Calculated properties

Q: What does r2SCAN give for BaCuSbSe3 (Ama2)?
A: The formation energy is -0.97 eV atom⁻¹.

Q: What does r2SCAN+rVV10 give for AgZn2GaTe4 (Pmn21)?
A: The formation energy is -0.41 eV atom⁻¹.

Q: What does r2SCAN+rVV10 give for spinel MgSc2Te4?
A: The formation energy is -1.32 eV atom⁻¹.

Task: estimate the r2SCAN result for NaAuF4 (I4/mcm).
Answer: formation energy -1.92 eV atom⁻¹

Q: What does PBE give for NaAu4Zn2 (I4/mmm)?
A: The formation energy is -0.27 eV atom⁻¹.

Q: What does PBEsol give for Na3CaHg2 (P6/mmm)?
A: The formation energy is -0.17 eV atom⁻¹.

Q: What does r2SCAN give for BaPdGa3 (Cmcm)?
A: The formation energy is -0.62 eV atom⁻¹.

Task: estimate the r2SCAN result for BaSi8 (P-3m1).
Answer: formation energy -0.08 eV atom⁻¹

Task: estimate the r2SCAN+rVV10 result for K3Sn2O3Br (P-3m1).
Answer: formation energy -1.69 eV atom⁻¹

Q: What does r2SCAN give for Mn2As (P4/nmm)?
A: The formation energy is -0.36 eV atom⁻¹.

Task: estimate the r2SCAN result for Pb2DySbO6 (R-3).
Answer: formation energy -2.07 eV atom⁻¹

Task: estimate the r2SCAN result for Bi(C2O4)F (C2/m).
Answer: formation energy -1.44 eV atom⁻¹

Q: What does r2SCAN give for cryolite-type Na3LuF6 (P21/c)?
A: The formation energy is -3.51 eV atom⁻¹.

Q: What does PBEsol give for Mg2RuRh (Fm-3m)?
A: The formation energy is 0.01 eV atom⁻¹.

Task: estimate the r2SCAN+U result for KBaCo2O4 (I-4).
Answer: formation energy -1.74 eV atom⁻¹

Task: estimate the r2SCAN result for LiBaSrAu (Pmmn).
Answer: formation energy -0.42 eV atom⁻¹

Q: What does r2SCAN+rVV10 give for InBr (Fm-3m)?
A: The formation energy is -0.67 eV atom⁻¹.
Measurements on InBr (Cmcm) find a formation enthalpy of -175.3 kJ/mol (298.15 K).

Q: What does r2SCAN give for Sr3ZnN (Pm-3m)?
A: The formation energy is -0.40 eV atom⁻¹.

Task: estimate the r2SCAN result for Ca4Rh6TlP6 (Im-3m).
Answer: formation energy -0.99 eV atom⁻¹

Task: estimate the r2SCAN+rVV10 result for Cs4PtAu3 (P2/m).
Answer: formation energy -0.27 eV atom⁻¹

Task: estimate the r2SCAN result for KBeScTe3 (Cmcm).
Answer: formation energy -1.13 eV atom⁻¹

Q: What does r2SCAN+rVV10 give for CsNaP2 (P2_12_12_1)?
A: The formation energy is -0.50 eV atom⁻¹.

Q: What does r2SCAN+rVV10 give for Cs4TiGeO6 (Cmc2_1)?
A: The formation energy is -2.32 eV atom⁻¹.

Task: estimate the r2SCAN result for CsBa4Nb3O12 (R-3m).
Answer: formation energy -3.04 eV atom⁻¹